Computed values

DFT (r2SCAN) gives As(Se) (site 2 of 3) in Cd₇Se₆Te (I-4m2) (1 of 12 replaced) (remark: doubtful) a total spin moment m_s of the cell of 0.402 μ_B and a maximum spin magnetic moment on a single atom of 0.164 μ_B.

DFT (r2SCAN) predicts that P(S) in ordered Rb₁.₅K₀.₅S (P-4m2) (1 of 8 replaced) has a total spin moment m_s of the cell of 1 μ_B and a maximum spin magnetic moment on a single atom of 0.744 μ_B.

DFT-PBEsol gives a neutral Gd-on-Sr antisite in Sr2GdRuO6 (P21/c) (40-atom cell) (remark: not the ground state) a total spin moment m_s of the cell of 46 μ_B and a maximum spin magnetic moment on a single atom of 6.896 μ_B.

GAM predicts that Cr₉Li₂Si₁₆ (P1) (near pair) has a total spin moment m_s of the cell of 5.915 μ_B and a maximum spin magnetic moment on a single atom of 1.170 μ_B.

hybrid DFT (HSE06) gives Ga(Pb) in CsKCdPb (Ama2) (1 of 8 replaced) a total spin moment m_s of the cell of 1 μ_B and a maximum spin magnetic moment on a single atom of 0.166 μ_B.

vdW-DF-C09 predicts that P substituting for O (site 4 of 4) in K6CuSi2O8 (P-1) (1 in 16) (remark: doubtful: the moment doesn't fit the electron count, so bands are partly filled on this k-mesh) has a total spin moment m_s of the cell of 0.881 μ_B and a maximum spin magnetic moment on a single atom of 0.639 μ_B.

DFT (LDA) predicts that Ta substituting for Cr in rock-salt CrN (Fm-3m) (1 in 16) (remark: not the ground state; doubtful) has a total spin moment m_s of the cell of 22.39 μ_B.

DFT (r2SCAN) predicts that neutral V(In) (site 2 of 2) in ScInAlN₃ (P2/m) (simulation box of 48 atoms) (remark: doubtful) has a total spin moment m_s of the cell of 1.052 μ_B.

r²SCAN+rVV10 predicts that Zn substituting for Ga in GaAl2BN4 (I-4) (1 in 5) has a total spin moment m_s of the cell of 1 μ_B and a maximum spin magnetic moment on a single atom of 0.113 μ_B.

DFT (r2SCAN) predicts that Mo substituting for Mg in post-perovskite MgGeO3 (Cmcm) (1 in 6) (remark: doubtful: the moment doesn't fit the electron count, so bands are partly filled on this k-mesh) has a total spin moment m_s of the cell of 2.375 μ_B and a maximum spin magnetic moment on a single atom of 1.501 μ_B.

EV93 predicts that neutral Niᵢ in NiCdF₆ (R-3) (simulation box of 32 atoms) has a total spin moment m_s of the cell of 4 μ_B and a maximum spin magnetic moment on a single atom of 1.625 μ_B.

r²SCAN+rVV10 gives Zr substituting for Co in Fe2CoGe (F-43m) (1 in 8) (remark: doubtful) a total spin moment m_s of the cell of 45.93 μ_B.